Calculated properties

| Compound | Symmetry | System | Theory | Result |
|---|---|---|---|---|
| GeSn$_2$Zn$_3$O$_6$ | No. 25 | at 6 GPa | PBE+D3(BJ) | lattice constant a 3.219 Å; unit cell dimension b 11.12 Å; lattice parameter c 4.407 Å; ρ 6.341 g/cc; mean nearest-neighbour distance 1.993 Å; mean distance between the germanium site and the 2 closest atoms 2.009 Å |
| Hf$_2$TiMoSi$_4$ | No. 47 | - | PBE | lattice constant a 3.701 Å; unit cell dimension b 4.595 Å; lattice parameter c 7.546 Å; ρ 7.934 g/cc; mean nearest-neighbour distance 2.607 Å; shortest center-to-vertex distance in the Si coordination polyhedron 2.560 Å |